DFT results

Crystal	Space group	Case	Theory	Remark	Result
cubic Rb3OBr	Pm-3m	positive charge carriers (holes)	HSE06 + spin-orbit coupling	-	Seebeck coefficient α for a doping density of 1e+18/cm³ at 600 K 810 μV/K; Seebeck coefficient α for a doping density of 1e+19/cm³ at 600 K 612 μV/K; Seebeck coefficient α for a doping density of 1e+20/cm³ at 600 K 414 μV/K; Seebeck coefficient α for a doping density of 1e+21/cm³ at 600 K 222 μV/K
monoclinic germanium phosphide	-	electrons in the conduction band	r²SCAN + spin-orbit coupling	The undoped crystal's own electrons and holes change the coefficient by 10 μV/K or more up to 10¹⁹ per cm³ at 900 K, and the second set's often at heavier doping and lower temperature too. Those values hang on the gap, and on giving electrons and holes the same relaxation time. r2SCAN usually makes a gap too narrow. HSE06 gives these bands a gap of 1.10 eV	Seebeck coefficient α for a doping density of 1e+18/cm³ at room temperature -484 μV/K; Seebeck coefficient α for a doping density of 1e+19/cm³ at room temperature -293 μV/K; Seebeck coefficient α for a doping density of 1e+20/cm³ at room temperature -144 μV/K; Seebeck coefficient α for a doping density of 1e+21/cm³ at room temperature -63 μV/K
Ba2Cu(PO4)2	C2/m	at 600 K	r2SCAN meta-GGA	-	median heat-carrier MFP 8.4 nm; κ-weighted median phonon speed 2.4 km/s; median τph (heat carriers) 3.3 ps
monoclinic BaGa2As2	P21/c	-	r²SCAN+rVV10	-	one-dimensional rms displacement of Ba atoms at 0 K 0.042 angstrom; one-dimensional rms displacement of Ga atoms at 0 K 0.044 angstrom; one-dimensional rms displacement of As atoms at 0 K 0.043 angstrom
BaMg3(CO3)4	R32	-	r2SCAN meta-GGA	-	frequency of the highest phonon mode 1631 cm⁻¹; highest LO phonon frequency at Γ 1631 cm⁻¹; mean vibrational frequency 566 cm⁻¹; first-moment Debye temperature 1087 K; width of the widest forbidden frequency range between phonon bands 254 cm⁻¹; zero-point energy (ZPE) 105.3 meV atom⁻¹
tetragonal HfVSi	P4/nmm	-	r2SCAN meta-GGA	-	one-dimensional rms displacement of Hf atoms at 0 K 0.028 angstrom; one-dimensional rms displacement of V atoms at 0 K 0.038 angstrom; one-dimensional rms displacement of Si atoms at 0 K 0.044 angstrom
CaMnSiO4	Pnma	-	r²SCAN+U	-	net spin moment 0.00 μB/atom
CuI	P-3m1	-	r²SCAN+rVV10	-	cV(298 K) 0.256 J/g·K